Crystal & Functional & d_reactant(Hf-P), leaving ligand [Å] & Overall Wiberg-Mayer bond order between the leaving ligand and the rest of the complex & Relaxed bond force constant k_relaxed for the bond that dissociates [N/m] & QTAIM charge of the leaving ligand in the reactant [e] & ΔE_elec for dissociation into unrelaxed fragments [kJ/mol] \\
\hline
gas-phase reaction Hf(NMe2)4(PH3) → Hf(NMe2)4 + PH3 & PBE0-D3(BJ) & 2.984 & 0.23 & 21 & 0.01 & 45 \\